Computed values

Crystal; Symmetry; System; Method; Remark; Result
antipolar o-Hf0.5Zr0.5O2 (100) film (Pbca, freestanding, 4 cation layers thick); -; indexing cell: 10.0 × 5.2 × 5.1 Å, cation order: alternating Hf/Zr planes, adsorbates: none; r2SCAN+rVV10; not checked against measurements; "cation interlayer distance d_1,2, counted from the surface and averaged over the two sides of the slab 2.257 angstrom; cation interlayer distance d_2,3, counted from the surface and averaged over the two sides of the slab 2.709 angstrom"
gaseous TiF3(OH); -; name: trifluoro(hydroxo)titanium; ωB97M-V//ωB97X-D3(BJ); not checked against measurements; "VIE 13.12 eV; adiabatic ionization energy 12.06 eV; vertical electron affinity 0.36 eV; AEA 1.37 eV; anion vertical electron detachment energy (VEDE) 2.33 eV"
BCl* + H* → HCl* + B* on Ir(111); -; -; harmonic transition-state theory on optB88-vdW//rev-vdW-DF2; "the same calculation in rev-vdW-DF2 missed its lab check on barriers; only an estimate, as no saddle converged"; "log10 of the forward rate constant in s⁻¹ at 200 °C, per site at unit coverages -7.1; log10 of the forward rate constant in s⁻¹ at 300 °C, per site at unit coverages -3.6; log10 of the forward rate constant in s⁻¹ at 400 °C, per site at unit coverages -1.1; log10 of the reverse rate coefficient in s⁻¹ per surface site at 300 °C, for unit coverages of the reacting species 11.3"
β-Si3N4(0001) (6.0 NH2/nm², 6.0 NH/nm²); -; "C atom (in C6H19HfN4; bonded to 2 H, N and C; one of 2 alike) of the adsorbed product of the step N-Hf(NEtMe)3* + N2H4 → N-Hf(NEtMe)2(NHNH2)* + HNEtMe (earlier: Hf(NEtMe)4 binds at N-H and loses NEtMe as HNEtMe), coverage = 0.67/nm2"; PBEsol ΔSCF on r2SCAN+rVV10 geometries; "not checked against measurements; the product may have lower forms"; carbon 1s core-electron binding energy shift (ΔCEBE) from C bonded to 2 H, N and C in gaseous tetrakis(ethylmethylamino)hafnium -1.45 eV
the reaction COH* → OH* + C* on Cu(111); -; -; harmonic transition-state theory on r2SCAN+rVV10//rev-vdW-DF2; the same calculation in rev-vdW-DF2 missed its lab check on barriers; "log10(kf/s⁻¹) at 200 °C -8.5; log10(kf/s⁻¹) at 300 °C -4.7; log10(kf/s⁻¹) at 400 °C -2.0"
TiSi2; Fddd; cleavage on the (111) plane, C54 structure, axes b < a < c, cut between atomic planes 0.28 Å apart, with Si outermost on both sides; RPBE on rescaled r2SCAN geometries; not checked against measurements; relaxed W_sep (1×1 cell, total for the two surfaces) 2.87 J/m²
EI fragmentation YH + e⁻ → H⁺ + Y + 2e⁻ in the gas phase; -; -; PBE0-D3(BJ)//ωB97X-D3(BJ); "not checked against measurements; an atom's spin-orbit lowering may be too small"; thermochemical onset at 0 K 16.27 eV
gaseous OiPr⁺; -; singlet, rearranged, cation of: isopropoxyl radical; ωB97X-D3(BJ); -; "minimum C-H distance 1.089 angstrom; shortest C-C distance 1.473 Å; minimum C-O distance 1.273 angstrom"
a-InGaZnO4 at a low density of 5.53 g/cm³; -; "O atom (neighbours Ga at 1.85 Å (which has 4 O), Zn at 2.03 Å (3 O), In at 2.07 Å (5 O); 3.57 Å from the defect) at an O vacancy holding one H (charge +1; as H on metal; the missing O was bonded to 3 In and 1 Zn; nearest metals In at 1.8 Å, In at 2.5 Å, In at 2.8 Å, In at 2.9 Å and Zn at 3.0 Å)"; r²SCAN; "not checked against measurements; a learned potential made the glass; without the cell's charged background, about 0.2 eV higher per unit of positive charge; with the core hole its sign may differ"; "initial-state O 1s core-level shift (CLS) from the mean O binding energy in the defect-free film -0.12 eV; ΔEB(O 1s, initial state) with respect to the same site in the defect-free cell 0.96 eV"
second transition state for Y–O bond cleavage in Y(OH)F(H2O)-OY(OH)2(H2O) (Y2O3 cluster model) by HCl in aqueous solution; -; "3 further explicit waters, etchant at 1 mol/L, its parts already together, a path on which the metal first binds the new group; at this point: Y-O breaks"; ωB97M-V/SMD//B3LYP-D4; -; "Y–O(leaving group) Wiberg bond index 0.08; IAO-derived charge of the yttrium center 1.45 e; IAO charge on the leaving O -0.86 e"
dication [Hg(C2H8N2)(H2O)3]²⁺ in water; -; "distorted square pyramidal, singlet, ligand bound by 2 amine N; ligand, in any protonation state: ethylenediamine"; ωB97M-V/SMD//B3LYP-D4 with no outer waters; -; "highest occupied molecular orbital (HOMO) energy -10.320 eV; energy of the lowest unoccupied molecular orbital (which may be diffuse) -0.172 eV; continuum solvation free energy ΔG_solv -853.6 kJ/mol; magnitude of the dipole moment with the center of mass as origin 5.76 D"
SiH3N(C(CH3)(NCH(CH3)2))(CH(CH3)2) adsorbed on Co/Si-terminated CoSi2(110); -; -; detailed balance with unit sticking on optB88-vdW//rev-vdW-DF2; "the same calculation in rev-vdW-DF2 missed its lab check on binding energies; some starts fell apart, so it may be short-lived"; "desorption rate constant at 200 °C, log10(k/s⁻¹) 9.1; desorption rate constant at 300 °C, log10(k/s⁻¹) 10.6; desorption rate constant at 400 °C, log10(k/s⁻¹) 11.7"
XeF2/Si(100)-(2×1)-Cl (one Cl bonded to each dimer atom); -; adsorbed without dissociation, 0.85/nm²; r2SCAN+rVV10; at best metastable, as a reacted form is lower in r2SCAN+rVV10; "E_def,surf 0.18 eV; deformation energy of the adsorbate 0.02 eV; interaction energy of the deformed adsorbate and surface -0.49 eV; non-local dispersion part of the adsorption energy -0.24 eV; change in zero-point vibrational energy on adsorption 0.02 eV; maximum adsorbate vibrational wavenumber (harmonic approximation) 544 1/cm"
reaction W(N(CH3)2)* → W(CH3NCH2)* + H* on W(110); -; -; r2SCAN+rVV10//rev-vdW-DF2; this method puts whole depositions too far uphill; ΔEr (each adsorbed species calculated separately) -0.97 eV
theta-alumina; -; point defect Va_Al, charge +1, spin 1, on the Al site with 4 O at a mean 1.77 Å, about C1 symmetry, nucleus: O with 4 Al at 1.80 to 2.04 Å, 2.63 Å from the atom with the most spin; HSE; the state is in doubt; "smallest-magnitude principal value of the ¹⁷O hyperfine tensor -0.59 MHz; ¹⁷O principal hyperfine coupling constant (middle by magnitude) -0.63 MHz; principal component of A(¹⁷O) with the largest absolute value -9.03 MHz; core spin-polarisation contribution to A_iso(¹⁷O) 2.15 MHz"
bare Si(100), with buckled dimers (p(2×2)) versus dried amorphous SiO2, with strained, exposed Si and 1.4 free OH per nm²; -; initial uptake of methylsilane with no inhibitor, 10 Pa precursor partial pressure; transition-state theory on r2SCAN+rVV10 (no better than guessing on published processes); "this method missed its lab check on sticking probabilities; first steps on ideal surfaces, not a film's selectivity; one patch of a glass that a learned potential made; the slab has a lower form; this approach missed its lab check on selectivity; uptake on bare Si may be too low"; log10 of the uptake rate on bare Si over that on dried SiO2 (400 °C) 3.3